Simulation summary

| crystal | system | method | remark | result |
|---|---|---|---|---|
| Ga vacancy holding 3 added H near the Al2O3-on-GaN(0001) interface | 3.4 Å into the GaN from its (0001) gallium-face interface with Al2O3 (interface 1) | HSE | one site in one model | integrated spin density in charge state 0 0.00 Bohr magnetons |
| one B atom on free-standing monolayer 1H-MoS2 with O in place of one S of the upper face | at the penetration transition state | rev-vdW-DF2 on r²SCAN+rVV10 geometries | bonds of the sheet break open | net spin moment 1 Bohr magnetons |
| regular Ge-Ge bond with added H and F near the interface of GeO2 on Ge(001) | 1.1 Å deep in Ge, measured from interface 1 | HSE | one site in one model | integrated spin density in charge state 0 0.00 Bohr magnetons |
| O vacancy with 2 N in place of 2 O beside it near the interface of amorphous SiO2 on amorphous InGaZnO4 | distance from interface 1 into the amorphous InGaZnO4: 6.4 Å | HSE | one site in one model | integrated spin density in charge state +4 2 Bohr magnetons; largest Hirshfeld atomic magnetic moment, on N, in charge state +4 1.04 Bohr magnetons |
| nitrogen vacancy (V_N) close to the interface between amorphous Al2O3 and amorphous Si3N4 | 1.8 Å from interface 2 in a-Si3N4, coordinated by 3 Si | HSE | one site in one model | integrated spin density in charge state +1 0.00 Bohr magnetons; nearest Si–Si spacing across the vacancy for q = +1 2.42 Å |
| nitrogen vacancy near the SiO2/GaN(1-100) interface | 1.7 Å inside the GaN layer from interface no. 1, 4-fold Ga coordination | HSE | one site in one model | integrated spin density in charge state 0 1 Bohr magnetons; nearest Ga–Ga spacing across the vacancy for q = 0 2.86 Å; largest Hirshfeld atomic magnetic moment, on Ga, in charge state 0 0.24 Bohr magnetons |
| S on N's site with added H near the interface of Si3N4 on the polar faces of GaN | 3.9 Å into the GaN from its (0001) gallium-face interface with Si3N4 (interface 1) | HSE | one site in one model | integrated spin density in charge state +1 1 Bohr magnetons; largest Hirshfeld atomic magnetic moment, on Ga, in charge state +1 0.31 Bohr magnetons |
| a Ge vacancy near the interface of HfO2/SiO2 on Si0.75Ge0.25(001) strained to Si | 4.5 Å into the Si0.75Ge0.25 from interface 4, the lower (001) face of Si0.75Ge0.25 against SiO2, at a site bonded to 1 Ge + 3 Si | HSE | one site in one model | integrated spin density in charge state +2 0.00 Bohr magnetons; minimum Si-Ge distance across the vacancy (q = +2) 2.90 Å |
| a Ga vacancy near the interface of HfO2 on GaAs(110) | 5.0 Å into the GaAs from interface 2, the lower (110) face of GaAs against HfO2, at a site bonded to 4 As | HSE | one site in one model; the defect moves or rebonds away from this site | integrated spin density in charge state +2 1 Bohr magnetons; nearest As–As spacing across the vacancy for q = +2 2.49 Å; largest Hirshfeld atomic magnetic moment, on Ga, in charge state +2 0.33 Bohr magnetons |
| O vacancy with added 2 H near the interface of SiO2 on the polar faces of 4H-SiC | a-SiO2, 5.0 Å from interface 1 with the Si-terminated (0001) face of 4H-SiC | HSE | one site in one model; the passivant doesn't stay bonded at the defect | integrated spin density in charge state +4 0.00 Bohr magnetons |
| N_O-H complex near the a-Al2O3/a-InGaZnO4 interface | distance from interface 1 into the amorphous InGaZnO4: 6.5 Å | HSE | one site in one model; the passivant doesn't stay bonded at the defect; its depth differs with its charge | integrated spin density in charge state +6 0.00 Bohr magnetons |
| interstitial Si near the interface of HfO2/SiO2 on Si(001) | 1.7 Å into the amorphous SiO2 from interface 2, the first interface of SiO2 with HfO2, bonded to 2 O at charge +2, bonded to 3 O + 1 Si at charge 0 | HSE | one site in one model | integrated spin density in charge state +2 0.00 Bohr magnetons; distance from the Si atom to its nearest bonded neighbor, O, in the +2 charge state 1.691 Å; q_IAO(Si), charge state +2 0.94 e |